1. bare buckled-dimer Si(100)-p(2×2) surface, gain peak (mostly the antisymmetric deformation of CH3 bonded to N) in the infrared difference spectrum (after less before, reacting groups only, field normal to the surface, 20 cm-1 line width) of the step SiMe3(NMe2) → SiMe3* + NMe2*, cell area 1.2 nm²: r2SCAN+rVV10 (remark: the product may have lower forms) harmonic wavenumber 1505 cm-1
2. Q³ α-cristobalite SiO2(101) surface (4.9 SiOH nm⁻²), band of the bend of OH bonded to Si (the highest in wavenumber of 3 such; one mode per cell) at the reacting site after the step O-H* + SiMe2(NMe2)2 → O-SiMe(NMe2)2* + CH4, cell area 1.6 nm²: r2SCAN+rVV10 (remark: such values missed their lab check in r2SCAN+rVV10; the product may have lower forms) harmonic wavenumber 1229 cm-1, harmonic wavenumber with D in place of H 888 cm-1